Simulation summary

| crystal | space group | case | method | remark | result |
|---|---|---|---|---|---|
| WHfSiGe3 | C2 | - | r2SCAN | - | density of states N(E) averaged over approximately EF ± 0.2 eV 0.218 states/eV per atom |
| γ-Ba4Ta2O9 | P63/m | +2.4% uniaxial strain along [1-100] | PBEsol | - | static dielectric constant ε0 18.8 |
| HfZr2N2 | Immm | - | HSE06 | - | calculated band gap 0.00 eV |
| MnB4 | Immm | - | HISS | - | magnetic moment 0.15 μB per atom |
| Li9Mg2CdO3 | P-3m1 | - | PBEsol | without LO-TO splitting | top zone-centre optical mode 426 cm⁻¹ |
| TiV2CN2 | I4/mmm | - | rev-vdW-DF2 | - | density of states N(E) averaged over approximately EF ± 0.4 eV 0.652 states/eV per atom |
| KRhBr6 | R-3 | - | HSE06 | doubtful: a missing or small moment may come from starting with too little spin, or none | calculated band gap 0.00 eV |
| Fe7Sn | I4/mmm | - | r2SCAN | - | density of states N(E) averaged over approximately EF ± 0.2 eV 0.504 states/eV per atom; degree of spin polarisation around EF -34.87 %; maximum atom-resolved spin moment 2.768 μ_B; orbital magnetic moment μL of the most magnetic species 0.058 μ_B |